| Compound | System | Method | Remark | Result |
|---|---|---|---|---|
| non-crystalline O0.625Al0.25Hf0.125 | Cl_O, site average | HSE06 hybrid DFT | this method failed its lab check; a learned potential made the glass; only 2 of 6 sites gave a value | effective U for charge state 0 -0.21 eV |
| non-crystalline O0.6667Hf0.1667Si0.1667 | Sb_Si, site average | HSE06 hybrid DFT | this method failed its lab check; a learned potential made the glass | effective U for charge state 0 -0.73 eV |
| non-crystalline O0.6667Hf0.3333 | Cr_Hf, site average | HSE06 hybrid DFT | this method failed its lab check; a learned potential made the glass | effective U for charge state 0 0.60 eV; effective U for charge state -1 1.85 eV |
| non-crystalline O0.5714In0.1429Ga0.1429Zn0.1429 | Ru_i, site average | HSE06 hybrid DFT | this method failed its lab check; a learned potential made the glass; only 3 of 6 sites gave a value | effective U for charge state +1 -0.07 eV |
| amorphous Hf2Si2O5N2 | Ni on Si's site, mean over sites | HSE06 hybrid DFT | this method failed its lab check in oxides; a learned potential made the glass; only 2 of 6 sites gave a value | effective U for charge state -1 0.95 eV |
| non-crystalline O0.6Y0.4 | Cl_O, site average | HSE06 hybrid DFT | this method failed its lab check; a learned potential made the glass; only 1 of 6 sites gave a value | effective U for charge state 0 -0.18 eV |
| amorphous TeO2 | S on O's site, mean over sites | HSE06 hybrid DFT | this method failed its lab check; a learned potential made the glass | effective U for charge state +1 -1.26 eV; effective U for charge state 0 2.45 eV |